Computed values

Within r2SCAN, the (100) surface of Be₂Sn₂AsP₃ (space group C2, #5) (terminated by a half layer of AsP over BeSn, from the bulk band edges) is found to have an E_vac − E_VBM of 5.37 eV.